Calculated properties

Task: estimate the SCAN result for RuCu3Al6 (P3m1).
Answer: average DOS within approximately ±0.4 eV of the Fermi level 0.211 states/eV per atom

Task: estimate the HISS result for Bi substituting for Sn in YIn2SnSe4 (P2/m) (1 in 4).
Answer: average DOS within approximately ±0.4 eV of the Fermi level 0.170 states/eV per atom

Task: estimate the r2SCAN-L result for Al_Ni (8-fold site) in Ni5Si3 (P6_3/mcm) (1 of 20 replaced).
Answer: average DOS within approximately ±0.4 eV of the Fermi level 0.350 states/eV per atom

Q: What does hybrid DFT (HSE06) give for Si_Al in Ni2AlO4 (I4_1/amd) (1 of 4 replaced) (remark: doubtful: the run may have ended in a false, metastable or unconverged electronic or spin state)?
A: The average DOS within approximately ±0.4 eV of the Fermi level is 0.186 states/eV per atom and the maximum local spin moment is 1.566 Bohr magnetons.

Task: estimate the DFT (PBEsol) result for YLuLa6O2 (Pmma).
Answer: average DOS within approximately ±0.4 eV of the Fermi level 0.945 states/eV per atom

Q: What does DFT (r2SCAN) give for V_Ge⁰ (site 2 of 2) in Sr2AuGe3 (Fmmm) (cell size N_atoms = 24)?
A: The average DOS within approximately ±0.4 eV of the Fermi level is 0.300 states/eV per atom.

Task: estimate the DFT (PBEsol) result for Hf4PtAu7Al4 (F-43m) (dopants on mutually distant sites).
Answer: average DOS within approximately ±0.4 eV of the Fermi level 0.309 states/eV per atom

Task: estimate the r2SCAN+SOC result for Nb substituting for Ta in Ta2MoMn (P4/mmm) (1 in 16).
Answer: average DOS within approximately ±0.4 eV of the Fermi level 0.595 states/eV per atom

Task: estimate the DFT (r2SCAN) result for V_Pd⁰ in Be12Pd (I4/mmm) (cell size N_atoms = 52).
Answer: average DOS within approximately ±0.4 eV of the Fermi level 0.171 states/eV per atom

Q: What does DFT (PBEsol) give for Lu_In in inverse perovskite Sc3InN (25% Lu doping) (remark: doubtful: the average over energy may be far from the value at the Fermi level itself, and can even change the other way)?
A: The average DOS within approximately ±0.4 eV of the Fermi level is 0.767 states/eV per atom.

Q: What does r2SCAN+rVV10 give for Mo substituting for Ti in Ba2TiFeO6 (Fm-3m) (1 in 4)?
A: The average DOS within approximately ±0.4 eV of the Fermi level is 0.127 states/eV per atom, the spin polarization near the Fermi level is 91.41 %, the total magnetic moment per cell is 18 Bohr magnetons and the maximum local spin moment is 3.782 Bohr magnetons.

Task: estimate the DFT (PBEsol) result for Ga_Zn in Nb3Ir4Zn (P4/mmm) (1 of 4 replaced).
Answer: average DOS within approximately ±0.4 eV of the Fermi level 0.751 states/eV per atom

Task: estimate the DFT (PBEsol) result for a neutral O interstitial in Zr3C2Si (P63/mmc) (36-atom cell).
Answer: average DOS within approximately ±0.4 eV of the Fermi level 0.277 states/eV per atom

Q: What does DFT (PBEsol) give for Sc3Cu7Zn2 (R-3m)?
A: The average DOS within approximately ±0.4 eV of the Fermi level is 0.673 states/eV per atom, the GH is 48.24 GPa, the Young's modulus (Voigt–Reuss–Hill average) is 127.8 GPa, the second-order elastic constant C11 is 183.1 GPa, the second-order elastic constant C12 is 91.72 GPa and the second-order elastic constant C13 is 83.64 GPa.

Q: What does DFT (PBEsol) give for Sn substituting for Zr (next to 3 C and 3 N) in Hf5Zr2C3N4 (Cm) (1 in 6)?
A: The average DOS within approximately ±0.4 eV of the Fermi level is 0.248 states/eV per atom.

Task: estimate the DFT (r2SCAN) result for Ge_In in Ti3Ir4In (P4/mmm) (1 of 4 replaced).
Answer: average DOS within approximately ±0.4 eV of the Fermi level 0.565 states/eV per atom

Q: What does r2SCAN+rVV10 give for Sn substituting for Al in Mo3Al2C (P4132) (1 in 16) (remark: doubtful: the cells may differ in a second way, such as a distortion that only some of them made, so their differences needn't come from the stated change)?
A: The average DOS within approximately ±0.4 eV of the Fermi level is 0.608 states/eV per atom.

Q: What does HSEsol give for H_i⁰ in V5Ga3 (I-4m2) (cell size N_atoms = 32)?
A: The average DOS within approximately ±0.4 eV of the Fermi level is 0.420 states/eV per atom.

Q: What does DFT (r2SCAN) give for Y3Rh3In2 (P6_3/mcm)?
A: The average DOS within approximately ±0.4 eV of the Fermi level is 0.610 states/eV per atom.

Q: What does hybrid DFT (HSE06) give for V_Ba⁰ in Ba2Pd4SnSb3 (P-4m2) (cell size N_atoms = 30)?
A: The average DOS within approximately ±0.4 eV of the Fermi level is 0.438 states/eV per atom.

Task: estimate the optB88-vdW result for Ta_Hf in HfRu3C (Pm-3m) (1 of 8 replaced).
Answer: average DOS within approximately ±0.4 eV of the Fermi level 0.339 states/eV per atom

Q: What does DFT (r2SCAN) give for B_C (next to 2 Ge and 2 Si) in ordered Ge1.5Si3.5C (Cm) (1 of 6 replaced)?
A: The average DOS within approximately ±0.4 eV of the Fermi level is 0.083 states/eV per atom.

Q: What does DFT (r2SCAN) give for Si_Sn in BaAu2AlSn (Cmme) (1 of 6 replaced)?
A: The average DOS within approximately ±0.4 eV of the Fermi level is 0.438 states/eV per atom.

Task: estimate the DFT (PBEsol) result for Cs substituting for Ba in BaSi2 (P6/mmm) (4.17% Cs).
Answer: average DOS within approximately ±0.4 eV of the Fermi level 0.515 states/eV per atom

Q: What does r2SCAN+rVV10 give for V_Si⁰ in Fe3Co4Si (I4/mmm) (cell size N_atoms = 32)?
A: The average DOS within approximately ±0.4 eV of the Fermi level is 0.277 states/eV per atom, the spin polarization near the Fermi level is 14.61 %, the total magnetic moment per cell is 59.96 Bohr magnetons and the maximum local spin moment is 3.073 Bohr magnetons.

Task: estimate the r2SCAN+SOC result for Ru_Zr (8-fold site) in D88 Zr5Si3 (5% Ru doping).
Answer: average DOS within approximately ±0.4 eV of the Fermi level 0.549 states/eV per atom

Task: estimate the hybrid DFT (HSE06) result for BaIrRhGa5 (C2/m).
Answer: average DOS within approximately ±0.4 eV of the Fermi level 0.360 states/eV per atom and mixing energy relative to BaIr2Ga5 and BaRh2Ga5 in the Immm structure -1.252 meV/atom

Task: estimate the DFT (r2SCAN) result for Ag substituting for Cu (site 2 of 2) in Cu3Zn (I4/mmm) (1 in 24).
Answer: average DOS within approximately ±0.4 eV of the Fermi level 0.264 states/eV per atom

Task: estimate the hybrid DFT (HSE06) result for IrBi3O7 (Cmcm).
Answer: average DOS within approximately ±0.4 eV of the Fermi level 0.235 states/eV per atom

Task: estimate the HISS result for SnGe6 (R-3m).
Answer: average DOS within approximately ±0.4 eV of the Fermi level 0.019 states/eV per atom

Task: estimate the DFT (LDA) result for V_Ni⁰ in Hf2NiAl3 (P6_3/mmc) (cell size N_atoms = 36).
Answer: average DOS within approximately ±0.4 eV of the Fermi level 0.850 states/eV per atom

Task: estimate the hybrid DFT (HSE06) result for Nb3GaC (Cmcm).
Answer: average DOS within approximately ±0.4 eV of the Fermi level 0.349 states/eV per atom